DFT results

compound; symmetry; case; method; remark; ¹⁷⁷Hf Fermi contact hyperfine interaction [MHz]; ¹⁷⁷Hf anisotropic hyperfine parameter b (A∥ = a + 2b) [MHz]
monoclinic hafnium oxide; -; magnesium incorporated on the hafnium sublattice adjacent to nitrogen incorporated on the oxygen sublattice (MgHf–NO), charge 0, spin 1/2, on the O site with 3 Hf at a mean 2.08 Å, about C1 symmetry, nucleus: Hf with 7 O at 2.05 to 2.25 Å, 3.02 Å from the atom with the most spin; r²SCAN on HSE06 geometries; the isotropic part lacks core polarization; 22.5; 2.14
HZO; No. 7; aluminum incorporated on the zirconium sublattice adjacent to nitrogen incorporated on the oxygen sublattice (AlZr–NO), polar orthorhombic phase, Hf and Zr in alternate (001) planes, charge +3, spin 1/2, on the O site with 1 Hf and 2 Zr at a mean 2.11 Å, about C1 symmetry, nucleus: Hf with 7 O at 2.10 to 2.25 Å, 3.17 Å from the atom with the most spin; r²SCAN on HSE06 geometries; the isotropic part lacks core polarization; 13.9; 1.26